Simulation summary

Q: What does DFT-r2SCAN give for a neutral Y monovacancy (V_{Y}) (7-fold site) in Y4RuIr2 (R-3m, No. 166) (28-atom host supercell)?
A: The mean outward NN displacement Δr around the defect is 0.063 Å and the maximum atomic displacement in the host lattice is 0.304 Å.

Q: What does DFT-r2SCAN give for a neutral Zn-on-Sn antisite in ScZnSn (Pnma) (24-atom cell)?
A: The mean outward NN displacement Δr around the defect is -0.128 Å and the maximum atomic displacement in the host lattice is 0.356 Å.